DFT results

With r2SCAN, we obtain for an O atom (bonded to 2 Ga and 1 Zn; to 3 Ga and 1 Zn without the defect; 3.02 Å from the defect) at an O vacancy holding one H (charge +1; as H on metal; the missing O was bonded to 1 Ga and 3 Zn; nearest metals Ga at 1.8 Å, Zn at 1.9 Å, Zn at 2.9 Å, Zn at 3.1 Å and Ga at 3.3 Å) in InGaZnO₄ (amorphous, quench rate = 3 K/ps) (remark: not checked against measurements; a learned potential made the glass; includes a lasting rearrangement of the glass; without the cell's charged background, about 0.2 eV higher per unit of positive charge; with the core hole its sign may differ) an O 1s BE shift (initial state only) vs. mean O BE of the defect-free film of 0.56 eV and a change in the atom's initial-state O 1s binding energy on introducing the defect of 0.00 eV.

With r2SCAN on r2SCAN+rVV10 geometries, we obtain for a surface O atom (bonded to Si, and to Hf of the adsorbate; 0.4 Å below the adsorbate-free surface's top heavy atom) beside the adsorbed product of the step Hf-O-H* + ZrCl4 → Hf-O-ZrCl3* + HCl (earlier: HfCl4 binds at O-H and loses Cl as HCl, then H2O replaces the grafted group's Cl with OH, releasing HCl (three times)) on hydroxylated α-cristobalite SiO₂(101) (single silanols, 4.9 OH/nm²) (adsorbed at a surface density of 0.61 × 10¹⁴ per cm²) (remark: the product may have lower forms) a Bader charge on O in the ground state of -1.44 e and a QTAIM charge of O in the presence of the core hole, including the hole's charge of -0.82 e.

With harmonic transition-state theory on RPBE//rev-vdW-DF2, we obtain for the loss of one H atom from adsorbed CH₂N to the Ni(111) surface, leaving HCN* and H* a log10 of the forward rate constant in s⁻¹ at 200 °C of 4.4, a log10 of the forward rate constant in s⁻¹ at 300 °C of 5.9, a log10 of the forward rate constant in s⁻¹ at 400 °C of 7.1 and a lg(k_rev/s⁻¹) at 300 °C, site-normalised, unit coverages of 5.0.

Calculations on an oxygen–titanium divacancy (V_{O}–V_{Ti}) in rutile TiO₂ (P4₂/mnm) (charge -2, atom: O with 2 Ti at 1.82 Å, 2.0 Å from the defect) with r2SCAN ΔSCF (remark: such values missed their lab check) yield an O 1s core-level shift (CLS) referenced to the ideal bulk crystal of -0.26 eV, an initial-state O 1s binding-energy shift with respect to the pristine crystal of -0.14 eV and a screening contribution to the O 1s binding-energy shift with respect to the pristine crystal of -0.12 eV.